DFT results

Compound  Space group  System  Functional  Calculated band gap [eV]  lab value
MoAl2  I41/amd  at 4 GPa  DFT (LDA)  0.0  MoAl2 (phase not stated) at ambient pressure: band gap = 0 eV (metallic, no gap)
VWN2  Imm2  -1% biaxial strain in the (010) plane  rev-vdW-DF2  0.0  -